Calculated properties

Within r2SCAN, RuGe (space group Pm-3m) is found to have a states at the Fermi level of 0.18 per eV per atom.